Calculated properties

- low-density amorphous structure of InGaZnO₄ at 5.53 grams per cubic centimetre, O vacancy (charge +1; the missing O was bonded to 3 In and 1 Ga; nearest metals Ga at 1.8 Å, In at 2.3 Å, In at 2.5 Å, In at 2.7 Å and Ga at 3.3 Å): r²SCAN (remark: not checked against measurements; a learned potential made the glass; this form is never the stable one in HSE06) second-moment width √M_2 of the full In, Ga and H ESR hyperfine envelope 114.6 mT, residual In, Ga and H hyperfine-induced ESR width without the dominant nucleus (SD of the full spectrum about its centre) 13.0 mT, normalized participation ratio of the spin density (~170-atom cell) 0.027